Simulation summary

At the LDA level, a neutral aluminum vacancy defect (Vac(Al)) (4-fold site) in Al2NP (R3m) (52-atom cell) (remark: doubtful) shows a total spin magnetic moment of the cell of 0.331 μB and a maximum spin magnetic moment on a single atom of 0.138 μB.

At the AM05 level, Tl2HgBr4 (C2/m) (remark: doubtful: it relaxed to a cell whose proportions differ from the given one's by over 8%) shows a B_0 of 11 GPa.

At the PBEsol level, neutral antisite scandium on the cobalt sublattice (Sc(Co)) in Sc5Co2Te (Fmmm) (32-atom cell, from the pure elements) shows a formation enthalpy of 2.24 eV.

According to r2SCAN, Fe4CoGa2 (R-3m) has a density of states within about 0.4 eV of the Fermi energy of 0.630 states/eV per atom, an electron spin polarization in an energy window around E_F of -42.47 % and a maximum spin magnetic moment on a single atom of 2.713 μB.

At the PBEsol level, substitutional aluminum on the gallium site (Al(Ga)) (site 1 of 3) in Zr3Ga5 (Cmcm) (1 in 20) shows a ΔE_sub of 0.23 eV.

At the HSE03 level, AgInBi(110) surface (F-43m) (4.8 Å film) (remark: doubtful) shows a density of states within about 0.2 eV of the Fermi energy of 0.533 states/eV per atom.

According to HSE06, Ag substituting for Pd (next to 4 Cu, 4 In and 3 Ni) in PdNiCuIn2 (P3m1) (25% Ag) has a density of states within about 0.4 eV of the Fermi energy of 0.347 states/eV per atom.

At the PBEsol level, substitutional sulfur on the oxygen site (S(O)) (site 1 of 2) in Ba2CaRuO6 (I4/m) (16.7% S) (remark: not the ground state) shows a unit-cell parameter a of 5.914 angstrom, a lattice parameter c of 9.390 angstrom, a d_avg (doped site to nearest atom) of 2.345 angstrom and a relative change in mean atomic volume of 15.69 %.

According to HSE06, the (010) surface of Ca3Zn2As4 (C2/m) (8.2 Å film) has an EA of 3.48 eV.

At the HSE06 level, the (100) surface of NaMg2InSe4 (I-42m) (9.4 Å film) shows a computed direct gap E_g,dir of 2.238 eV.

At the r2SCAN level, Rb2NiBr5(100) surface (I4mm) (7.4 Å film) shows a surface energy σ of 0.14 J/m2.

At the MACE-MPA-0 (machine-learned potential) level, Co2Pt3 (I4/mmm) shows a frequency of the lowest Γ-point optical mode (negative values denote imaginary frequencies) of 74.74 cm^-1.

At the HISS level, Sr3CaAg8Al8 (I4mm) shows a computed electronic band gap of 0.00 eV.

At the SevenNet-l3i5 (machine-learned potential) level, a neutral O vacancy (next to 2 La and 2 Lu) in La4YLuO9 (Cm) (30-atom cell, from the pure elements) shows a formation enthalpy of 6.70 eV.

At the LDA level, Pd7AlGe2(100) surface (I4/mmm) (8.0 Å film) shows an electron work function of 4.88 eV.

At the r2SCAN level, Ta7Cr6 (R-3m) shows an E_form of 0.08 eV per atom.